Computed values

r²SCAN run on C15 ZrV2, Mo(Zr) defect, 1 out of 8 (remark: doubtful) finished: density of states within about 0.4 eV of the Fermi level = 1.603 states/eV per atom
PBEsol+D3(BJ) run on SiO2, (110) film, about 12 Å thick finished: ionization energy = 7.81 eV